Computed values

trigonal Cl7 Te1 V3 [P3m1, no. 156]
functional: r²SCAN+U+rVV10
net magnetization: 0.0 μB/atom